{"compound": "WMo", "space_group": "Cmmm", "system": "-1% biaxial strain in the (010) plane", "method": "DFT-PBE", "lowest zone-center optical phonon frequency (negative if imaginary) [cm^-1]": 147.4}